- 180° DW on (10$\bar{1}$0) in wurtzite-type Al$_{0.833}$Mg$_{0.083}$Hf$_{0.083}$N, the zigzag inversion boundary IDB*, one random arrangement of 216 sites: LDA on r2SCAN+rVV10 geometries (remark: not checked against measurements) wall energy 217 mJ/m²